Computed values

r²SCAN+SOC predicts that CaHf(AsO4)2 (I-4m2) has a valence spin splitting of 0.00 meV and a conduction spin splitting of 0.00 meV.

r²SCAN+U predicts that rhombohedral NiFe2P3O12 (R-3c) has a site moments (Ni) of 1.75 μB and a site moments (Fe) of 3.92 μB.

r²SCAN predicts that orthorhombic CuRhMn2 (Pmm2) has a magnetisation of 0.004 T and a spin polarisation at Fermi level of 7 %.

r²SCAN gives tetragonal AlGaZn2Ba (I-4m2) a quadrupole coupling size (Zn) of 1.72 MHz, a highest NQR line (Zn) of 0.488 MHz, a field gradient Vzz (Ga) of -4.14 ×10²¹ V/m², a field gradient's asymmetry (Ga) of 0.00, a quadrupole coupling size (Ga) of 17.1 MHz and a highest NQR line (Ga) of 8.55 MHz.

r²SCAN gives Ca3MgNb2O9 (P21/c) a calculated least direct gap of 3.98 eV.

r²SCAN gives monoclinic Al5Co2Zr4 (P2/m) a field gradient Vzz (Co) of 7.64 ×10²¹ V/m², a field gradient's asymmetry (Co) of 0.26, a quadrupole coupling size (Co) of 77.6 MHz and a highest NQR line (Co) of 16.5 MHz.

r²SCAN+U+rVV10 predicts that cubic MoCuFr2Cl6 (Fm-3m) has an electrons per atom (filled shells, Cu 3d) of 9.8, a band centre from the valence band top (filled shells, Cu 3d) of -0.50 eV, an electrons per atom (filled shells, Mo 4d) of 4.5, a band centre from the valence band top (filled shells, Mo 4d) of -3.58 eV, an electrons per atom (filled shells, Cl 3p) of 5.6 and a band centre from the valence band top (filled shells, Cl 3p) of -3.34 eV.

r²SCAN shifted to the HSE06 gap gives RbCuH2F8 (C2/m) a refractive index at 589 nm (at 5° from c) of 1.88, a refractive index at 589 nm (along b) of 1.90 and a refractive index at 589 nm (nearly perpendicular to the bc plane) of 1.97.